DFT results

the reaction Rh(EtCp)(cod)* + O* → Rh(cyclo[CH2CH2CHCHCH2CHCHCH])(EtCp)* + OH* on Rh(100), cod: 1,5-cyclooctadiene by RPBE//rev-vdW-DF2 (remark: an adsorbed state has a lower form, perhaps behind a barrier; a lower path, on which other bonds change too, may exist) -> activation energy relative to the separately adsorbed reactants 1.69 eV